Computed values

* CdI2-type VI2(01-13) surface, I-terminated, with V beneath, from the bulk band edges: DFT-HSE06 valence band maximum below the vacuum level 5.99 eV